DFT results

Crystal & Space group & System & Functional & Average biaxial true stress at 0.8% equibiaxial strain [GPa] & Average biaxial true stress at 2% equibiaxial strain [GPa] & Average biaxial true stress at 4% equibiaxial strain [GPa] & Average biaxial true stress at 6% equibiaxial strain [GPa] & Average biaxial true stress at 8% equibiaxial strain [GPa] & Average biaxial true stress at 10% equibiaxial strain [GPa] \\
\hline
ZrN & Fm-3m & in biaxial tension in (111), equal strains in the plane, free along its normal & RPBE & 3.29 & 7.99 & 15.4 & 22.1 & 27.8 & 32.6 \\